Q: What does HSE06 give for the MgZn6Ga2(010) surface [Immm] (3.7 Å thick) (remark: doubtful: it includes the strain energy of another functional's geometry)?
A: The surface formation energy is 0.90 J m⁻².

Q: What does HSE06 give for the (010) surface of Pd3Au4Cu [C2/m] (6.0 Å film)?
A: The computed band-gap energy is 0.00 eV.

Task: estimate the LDA result for a (010) slab of AuAg4Sn (~9 Å thick, indexed on the ordered crystal's axes, outermost Sn replaced by Sb).
Answer: work function 4.76 eV

Task: estimate the v2-sregTM result for Mg2In9Ga [P4/mmm].
Answer: electronic density of states near the Fermi level (within about 0.4 eV) 0.420 states/eV per atom

Q: What does r2SCAN give for neutral antisite calcium on the strontium sublattice in SrCaCuGe2Si [Fmmm] (pure-element reservoirs, 24-atom supercell)?
A: The formation energy is 0.10 eV.

Q: What does PBEsol give for a neutral magnesium vacancy defect in Sr2MgAu4Si3 [P-4m2] (40 atoms/cell)?
A: The average nearest-neighbor outward relaxation at the defect site is -0.139 Å and the max. displacement of host atoms is 0.162 Å.

Task: estimate the mTASK result for the Cs3NaTe4(010) surface [Immm] (16.1 Å thick).
Answer: work function 3.02 eV

Task: estimate the r2SCAN result for a nickel dopant on an antimony site (next to 3 Se and 3 Te) in Sb2Se2Te [R3m] (1/14 substitution) (remark: doubtful: the moment doesn't fit the electron count, so bands are partly filled on this k-mesh).
Answer: net spin magnetization integrated over the cell 1.25 μB and max. atomic spin moment ms 1.204 μB

Q: What does HISS give for the Cd4ZnO5(11-20) surface [R3m] (5.2 Å thick)?
A: The electron affinity (EA) is 4.08 eV.

Task: estimate the r²SCAN+D3(BJ)-ATM result for the MgLa2Al(110) surface [P4/mmm] (5.3 Å thick).
Answer: electronic density of states near the Fermi level (within about 0.2 eV) 0.880 states/eV per atom

Task: estimate the r²SCAN+rVV10 result for the (100) surface of Co4Ni3 [Immm] (4.9 Å film).
Answer: work function 4.59 eV

Task: estimate the BEEF-vdW result for the (001) surface of Ti5VRh6 [Immm] (18.1 Å film).
Answer: work function 4.44 eV

Q: What does r2SCAN give for neutral antisite chlorine on the osmium sublattice in a sheet of OsO2Cl2 (pure-element reservoirs, 20-atom supercell) (remark: doubtful)?
A: The formation energy is 10.09 eV.

Q: What does HSE06 give for the PdAu3Cu2In3(10-10) surface [P-62m] (13.2 Å thick)?
A: The work function is 4.74 eV.

Task: estimate the HSE06 result for an antimony dopant on an arsenic site (site 3 of 4) in In2Al5P3As4 [R3m] (1/12 substitution).
Answer: computed largest spacing between adjacent energy levels near the Fermi level 1.899 eV and computed electronic gap between occupied and empty levels 1.899 eV

Q: What does HSE06 give for neutral antisite selenium on the sulfur sublattice (site 5 of 5) in MgZn5S5Se [P3m1] (48 atoms/cell)?
A: The computed largest spacing between adjacent energy levels near the Fermi level is 2.720 eV and the computed electronic gap between occupied and empty levels is 2.720 eV.

Task: estimate the r²SCAN+D3(BJ) result for a neutral hafnium interstitial in Hf2ZrS4Se2 [P3m1] (36 atoms/cell).
Answer: max. displacement of host atoms 2.834 Å

Q: What does LDA give for the NaSnF2Cl(010) surface [P21/m] (9.9 Å thick)?
A: The computed band-gap energy is 3.71 eV.

Task: estimate the PET-OMat-S (machine-learned potential) result for Nb4SnAuC2 [C2/m].
Answer: isotropic shear modulus μ (Hill approximation) 77.96 GPa, isotropic Young's modulus in the Voigt–Reuss–Hill (VRH) scheme 202.2 GPa, ω_max(Γ) of the simulation cell 651.0 cm-1, polycrystalline Poisson's ratio ν (Hill average) 0.297, polycrystalline P-wave velocity 5.359 km/s and polycrystalline shear wave velocity 2.880 km/s

Q: What does optPBE-vdW give for a neutral molybdenum vacancy defect (site 2 of 2) in Mo2IrRh [Pmm2] (pure-element reservoirs, 32-atom supercell) (remark: doubtful: it includes the strain energy of another functional's geometry)?
A: The formation energy is 2.57 eV.

Q: What does PET-MAD-S 1.6 (machine-learned potential) give for CaHOAt [C2/m]?
A: The isotropic shear modulus μ (Hill approximation) is 10.39 GPa, the isotropic Young's modulus in the Voigt–Reuss–Hill (VRH) scheme is 27.19 GPa, the polycrystalline Poisson's ratio ν (Hill average) is 0.308, the polycrystalline P-wave velocity is 2.774 km/s, the polycrystalline shear wave velocity is 1.460 km/s and the θD from elastic constants is 171.6 K.

Q: What does LDA give for neutral antisite silicon on the tin sublattice (site 2 of 2) in Sn2Si5CGe6 [P1] (pure-element reservoirs, 28-atom supercell) (remark: doubtful: it includes the strain energy of another functional's geometry)?
A: The formation energy is -0.24 eV.

Task: estimate the GAM result for a neutral Cu vacancy (site 2 of 2) in MgCu2P2O8 [P1] (26-atom cell).
Answer: net spin magnetization integrated over the cell 0.999 μB and max. atomic spin moment ms 0.600 μB

Q: What does r2SCAN give for Mo substituting for Ru in Ba2MgRuO6 [Fm-3m] (1 in 4) (remark: not the ground state)?
A: The cell parameter a is 8.067 Å, the average of the 6 shortest interatomic distances from the doping site is 1.927 Å and the ΔV/V (per-atom volumes) is 0.408 %.

Q: What does r2SCAN give for the Mg4In4Sn(001) surface [I4/mmm] (6.6 Å thick)?
A: The work function is 4.04 eV.

Task: estimate the HSE06 result for Sn5Ge6C [Cm].
Answer: electronic density of states near the Fermi level (within about 0.4 eV) 0.072 states/eV per atom

Task: estimate the HSE06 result for HfNb2Sb [Cmcm].
Answer: computed band-gap energy 0.00 eV

Q: What does GW (G₀W₀@r²SCAN) give for behoite (BeH2O2)?
A: The computed largest spacing between adjacent energy levels near the Fermi level is 8.770 eV and the computed electronic gap between occupied and empty levels is 8.770 eV.

Task: estimate the r²SCAN+rVV10 result for a neutral Co vacancy in Cs2Pd2CoS4 [Fmmm] (36-atom cell).
Answer: net spin magnetization integrated over the cell 5 μB and max. atomic spin moment ms 1.700 μB

Task: estimate the r²SCAN+D3(BJ)-ATM result for Y4ScSe7 [Cm].
Answer: electronic density of states near the Fermi level (within about 0.4 eV) 0.220 states/eV per atom

Task: estimate the r2SCAN result for a titanium dopant on a magnesium site in magnesium metasilicate perovskite (1/8 substitution).
Answer: net spin magnetization integrated over the cell 2 μB and max. atomic spin moment ms 1.456 μB

Q: What does HSE12s give for TiFePt2 [I4/mmm]?
A: The computed band-gap energy is 0.00 eV.